We ran DFT-PBEsol on the (100) surface of LiSr2ReO6 in I4/m (5.5 Å film) and found that its mean nearest-neighbour distance is 1.888 Å, its vertical distance between the film's topmost and bottommost nuclei is 5.632 Å and its minimum nearest-neighbour distance is 1.751 Å.